We ran r2SCAN+rVV10 on empressite (AgTe) and found that its Ag 4d electron count per atom (filled states) is 9.9, its centre of gravity of the occupied Ag 4d states with respect to the top of the valence band is -4.25 eV, its Te 5s electron count per atom (filled states) is 1.9, its centre of gravity of the occupied Te 5s states with respect to the top of the valence band is -11.39 eV, its Te 5p electron count per atom (filled states) is 4.4 and its centre of gravity of the occupied Te 5p states with respect to the top of the valence band is -2.99 eV. We ran r2SCAN on VO(PO4) (C2/c) and found that its V 3d electron count per atom (filled states) is 2.8, its centre of gravity of the occupied V 3d states with respect to the top of the valence band is -3.84 eV, its P 3p electron count per atom (filled states) is 1.0, its centre of gravity of the occupied P 3p states with respect to the top of the valence band is -5.31 eV, its O 2p electron count per atom (filled states) is 4.9 and its centre of gravity of the occupied O 2p states with respect to the top of the valence band is -2.89 eV. We ran r2SCAN on Pd5TlSb (P4/mmm) and found that its Pd 4d electron count per atom (filled states) is 9.4, its Pd 4d-band center vs. EF (occupied states) is -2.92 eV, its Tl 6s electron count per atom (filled states) is 1.3, its Tl 6s-band center vs. EF (occupied states) is -7.09 eV, its Tl 6p electron count per atom (filled states) is 1.9 and its Tl 6p-band center vs. EF (occupied states) is -3.67 eV. We ran r2SCAN on NaGaUO5 (C2/c) and found that its Ga 4s electron count per atom (filled states) is 0.5, its centre of gravity of the occupied Ga 4s states with respect to the top of the valence band is -6.12 eV, its Ga 4p electron count per atom (filled states) is 0.7, its centre of gravity of the occupied Ga 4p states with respect to the top of the valence band is -3.13 eV, its U 6d electron count per atom (filled states) is 1.7 and its centre of gravity of the occupied U 6d states with respect to the top of the valence band is -3.06 eV. We ran r2SCAN+rVV10 on BiCrSe2 (R-3m) and found that its Bi 6s electron count per atom (filled states) is 1.9, its Bi 6s-band center vs. EF (occupied states) is -10.86 eV, its Bi 6p electron count per atom (filled states) is 2.8, its Bi 6p-band center vs. EF (occupied states) is -2.83 eV, its Cr 3d electron count per atom (filled states) is 4.8 and its Cr 3d-band center vs. EF (occupied states) is -2.48 eV. We ran r2SCAN+rVV10 on Sr6Sn2NF (Fm-3m) and found that its Sn 5s electron count per atom (filled states) is 1.7, its centre of gravity of the occupied Sn 5s states with respect to the top of the valence band is -6.72 eV, its Sn 5p electron count per atom (filled states) is 4.4, its centre of gravity of the occupied Sn 5p states with respect to the top of the valence band is -1.33 eV, its N 2p electron count per atom (filled states) is 4.9 and its centre of gravity of the occupied N 2p states with respect to the top of the valence band is -2.51 eV. When MgHf6Zr (Amm2) is calculated with r2SCAN, the Hf 5d electron count per atom (filled states) is 3.1, the Hf 5d-band center vs. EF (occupied states) is -1.50 eV, the Zr 4d electron count per atom (filled states) is 3.2 and the Zr 4d-band center vs. EF (occupied states) is -1.42 eV. We ran r2SCAN on GaH2P3O10 (P2_1/c) and found that its P 3p electron count per atom (filled states) is 1.1, its centre of gravity of the occupied P 3p states with respect to the top of the valence band is -5.50 eV, its O 2p electron count per atom (filled states) is 5.0 and its centre of gravity of the occupied O 2p states with respect to the top of the valence band is -2.84 eV. We ran r2SCAN on MgCd(AsO4)F (C2/c) and found that its O 2p electron count per atom (filled states) is 5.1, its centre of gravity of the occupied O 2p states with respect to the top of the valence band is -2.01 eV, its F 2p electron count per atom (filled states) is 5.8 and its centre of gravity of the occupied F 2p states with respect to the top of the valence band is -3.10 eV. We ran r2SCAN on HfPd8Sn2 (C2/m) and found that its Hf 5d electron count per atom (filled states) is 2.7, its Hf 5d-band center vs. EF (occupied states) is -3.03 eV, its Pd 4d electron count per atom (filled states) is 9.3, its Pd 4d-band center vs. EF (occupied states) is -2.95 eV, its Sn 5s electron count per atom (filled states) is 1.4 and its Sn 5s-band center vs. EF (occupied states) is -7.94 eV. When La2Zn3Ge6 (Cmcm) is calculated with r2SCAN, the La 5d electron count per atom (filled states) is 2.3, the La 5d-band center vs. EF (occupied states) is -3.14 eV, the La 4f electron count per atom (filled states) is 0.2, the La 4f-band center vs. EF (occupied states) is -1.77 eV, the Zn 3d electron count per atom (filled states) is 9.9 and the Zn 3d-band center vs. EF (occupied states) is -7.93 eV. When Ba6IrAgAu2 (R3) is calculated with r2SCAN, the Ba 5p electron count per atom (filled states) is 6.0, the Ba 5p-band center vs. EF (occupied states) is -14.18 eV, the Ir 5d electron count per atom (filled states) is 8.9, the Ir 5d-band center vs. EF (occupied states) is -1.84 eV, the Ag 4d electron count per atom (filled states) is 9.9 and the Ag 4d-band center vs. EF (occupied states) is -4.89 eV. We ran r2SCAN+rVV10 on C15H10BrFO (P-1) and found that its C 2p electron count per atom (filled states) is 2.8, its centre of gravity of the occupied C 2p states with respect to the top of the valence band is -4.79 eV, its H 1s electron count per atom (filled states) is 0.7, its centre of gravity of the occupied H 1s states with respect to the top of the valence band is -5.78 eV, its O 2p electron count per atom (filled states) is 4.6 and its centre of gravity of the occupied O 2p states with respect to the top of the valence band is -2.95 eV. When Tc2Cl8F (C2/m) is calculated with r2SCAN+rVV10, the Tc 4d electron count per atom (filled states) is 5.0, the Tc 4d-band center vs. EF (occupied states) is -3.45 eV, the Cl 3p electron count per atom (filled states) is 5.2, the Cl 3p-band center vs. EF (occupied states) is -2.62 eV, the F 2p electron count per atom (filled states) is 5.6 and the F 2p-band center vs. EF (occupied states) is -5.57 eV. When Ca2TiNbN4 (P2/m) is calculated with r2SCAN, the Ti 3d electron count per atom (filled states) is 2.2, the Ti 3d-band center vs. EF (occupied states) is -4.05 eV, the Nb 4d electron count per atom (filled states) is 3.0, the Nb 4d-band center vs. EF (occupied states) is -4.70 eV, the N 2p electron count per atom (filled states) is 4.4 and the N 2p-band center vs. EF (occupied states) is -4.05 eV. We ran r2SCAN on VPt6Sb (P4/mmm) and found that its V 3d electron count per atom (filled states) is 3.7, its V 3d-band center vs. EF (occupied states) is -2.26 eV, its Pt 5d electron count per atom (filled states) is 9.0, its Pt 5d-band center vs. EF (occupied states) is -3.73 eV, its Sb 5s electron count per atom (filled states) is 1.7 and its Sb 5s-band center vs. EF (occupied states) is -10.51 eV. We ran r2SCAN on MoCr (Imma) and found that its Mo 4d electron count per atom (filled states) is 5.2, its Mo 4d-band center vs. EF (occupied states) is -2.84 eV, its Cr 3d electron count per atom (filled states) is 5.0 and its Cr 3d-band center vs. EF (occupied states) is -2.32 eV. We ran r2SCAN+U on LiAc2MoO6 (P2_1/c) and found that its O 2p electron count per atom (filled states) is 4.8 and its centre of gravity of the occupied O 2p states with respect to the top of the valence band is -3.61 eV. When BaPdAuGaSn (P4/nmm) is calculated with r2SCAN, the Ba 5p electron count per atom (filled states) is 6.0, the Ba 5p-band center vs. EF (occupied states) is -13.54 eV, the Pd 4d electron count per atom (filled states) is 9.4, the Pd 4d-band center vs. EF (occupied states) is -3.13 eV, the Au 5d electron count per atom (filled states) is 9.7 and the Au 5d-band center vs. EF (occupied states) is -4.79 eV. When BaAlSn (Pnma) is calculated with r2SCAN, the Sn 5p electron count per atom (filled states) is 3.4 and the Sn 5p-band center vs. EF (occupied states) is -2.40 eV. When NdMg2Cu9 (P6_3/mmc) is calculated with r2SCAN, the Nd 5d electron count per atom (filled states) is 2.7, the Nd 5d-band center vs. EF (occupied states) is -2.81 eV, the Cu 3d electron count per atom (filled states) is 9.8 and the Cu 3d-band center vs. EF (occupied states) is -3.17 eV. We ran r2SCAN+U+rVV10 on Fr4CoO4 (C2/m) and found that its Co 3d electron count per atom (filled states) is 6.8, its centre of gravity of the occupied Co 3d states with respect to the top of the valence band is -4.65 eV, its O 2p electron count per atom (filled states) is 5.1 and its centre of gravity of the occupied O 2p states with respect to the top of the valence band is -1.87 eV. When C4H16ClI5N8S4 (P2_1/c) is calculated with r2SCAN+rVV10, the S 3p electron count per atom (filled states) is 3.8, the centre of gravity of the occupied S 3p states with respect to the top of the valence band is -4.13 eV, the I 5p electron count per atom (filled states) is 5.4, the centre of gravity of the occupied I 5p states with respect to the top of the valence band is -0.94 eV, the Cl 3p electron count per atom (filled states) is 5.6 and the centre of gravity of the occupied Cl 3p states with respect to the top of the valence band is -1.82 eV. We ran r2SCAN on Yb2In (Pnma) and found that its In 5p electron count per atom (filled states) is 2.2 and its In 5p-band center vs. EF (occupied states) is -1.47 eV.